compound  space group  system  method  electron effective mass [mₑ]
orthorhombic ordered Cd0.5Hg0.5Cl0.75I1.25  Pmm2  (001)-plane biaxial strain: +3%  PBE+D3(BJ)  0.24